With r2SCAN meta-GGA, we obtain for rhombohedral barium bismuthate(101̄0) (5.3 Å film) a calculated band-gap energy of 0.00 eV.